F-doped silicon oxide (SiOF) with 7 at.% F (amorphous Si36F8O68 model), one Kr atom, site of lowest insertion energy in one supercell, nearest atom of the unperturbed glass 3.19 Å from its center, tightest contact Kr–O 3.27 Å by PBE0-D3(BJ) on r²SCAN+rVV10 geometries (remark: not checked against measurements; the glass is a bond-switching model) => energy of solution from the gas phase (negative if energetically favourable) -0.26 eV
titanium trialuminide (I4/mmm), Sn_Ti center by DFT-r2SCAN (remark: not checked against measurements) => solution energy of Sn relative to bulk Sn and bulk Ti 3.43 eV
an extra Pb atom in amorphous Al2O3, charge +1, Fermi level at mid-gap, mean over cells' lowest sites by HSE06 on r²SCAN geometries (remark: not checked against measurements; a learned potential made the glass; the glass settled further in some cells) => incorporation energy relative to an isolated Pb atom -0.13 eV
titanium disilicide (Fddd), V_Ti–Br complex, 4 Ti and 10 Si neighbouring Br, after migration of one Si from its own sublattice to that of Ti, energy to create the vacancy included, Br supplied by Br2 gas, Ti removed to a pure Ti reservoir by PBEsol on rescaled r²SCAN geometries (remark: not checked against measurements) => solution energy without ZPE correction 5.08 eV, E_sol incl. r2SCAN ZPE 5.10 eV
excess Al atom in a SiC:H dielectric with 42% H, defect charge +1, E_F at mid-gap, mean over cells (lowest-energy site in each) by DFT-r2SCAN (remark: not checked against measurements; the glass is a bond-switching model) => formation energy in the Al-rich limit (bulk Al reference) 1.60 eV, incorporation energy relative to an isolated Al atom -1.99 eV
interstitially incorporated Sr in amorphous Si3N4, defect charge +2, E_F at mid-gap, mean over cells (lowest-energy site in each) by DD-PBE0 on r²SCAN geometries (remark: not checked against measurements; a learned potential made the glass; the guest binds to a flaw of the glass in some cells) => incorporation energy relative to an isolated Sr atom -2.95 eV
niobium subnitride (P-31m), W_Nb center by optB86b-vdW on r²SCAN geometries (remark: not checked against measurements) => solution energy of W relative to bulk W and bulk Nb 1.22 eV
titanium(III) nitride (Fm-3m), Ni_i center by RPBE on r²SCAN geometries (remark: not checked against measurements) => Ni defect formation energy (reference: elemental bulk Ni) 5.89 eV
Ti2CN (I4_1/amd), Ru_Ti center, ordered alloy by DFT-r2SCAN (remark: not checked against measurements) => solution energy of Ru relative to bulk Ru and bulk Ti 4.15 eV
an extra Na atom in borophosphosilicate glass with three B and two P to 14 Si, charge +1, Fermi level at mid-gap, mean over cells' lowest sites by HSE06 on r²SCAN geometries (remark: not checked against measurements; the glass is a bond-switching model) => incorporation energy relative to an isolated Na atom -3.58 eV
tungsten mononitride (Pm-3m), Co_N center by DFT-r2SCAN (remark: not checked against measurements) => E_sol(Co) vs. bulk Co and N2 2.66 eV
one Zn interstitial in carbon-doped oxide (SiCOH) with one in four bridges being CH2, q = 0, average of the lowest-energy sites of the cells by PBEsol on r²SCAN geometries (remark: not checked against measurements; the glass is a bond-switching model) => formation energy in the Zn-rich limit (bulk Zn reference) 1.41 eV, incorporation energy relative to an isolated Zn atom -0.17 eV
amorphous Al2SiO5, one H2 molecule, at one cell's lowest site, centred 2.37 Å from the nearest atom of the undisturbed glass, closest contact H to O 2.27 Å by PBE0-D3(BJ) on r²SCAN+rVV10 geometries (remark: not checked against measurements; a learned potential made the glass) => energy of solution from the gas phase (negative if energetically favourable) -0.22 eV
titanium monoaluminide (P4/mmm), V_Ti–B complex, B with 4 Ti and 8 Al neighbors, incl. Ti vacancy formation, μ_B from B2H6 with H2 as product, μ_Ti from pure Ti by RPBE on rescaled r²SCAN geometries (remark: not checked against measurements; run without spin, though r2SCAN would give the crystal moments) => solution energy without ZPE correction 1.88 eV
a-SiBCN containing 8 at.% H (Si28B24N54C8H10 cell), one N2 molecule, site of lowest insertion energy in one supercell, nearest atom of the unperturbed glass 3.09 Å from its center, tightest contact N–H 2.66 Å by rev-vdW-DF2 on r²SCAN+rVV10 geometries (remark: not checked against measurements; the glass is a bond-switching model; bonds of the glass change; for the intact gas, which may also react with the glass; counted from a lower form of the glass) => energy of solution from the gas phase (negative if energetically favourable) -0.29 eV
NiAl (Pm-3m), Cu on Ni's site by PBEsol on r²SCAN geometries (remark: not checked against measurements) => solution energy of Cu relative to bulk Cu and bulk Ni 0.79 eV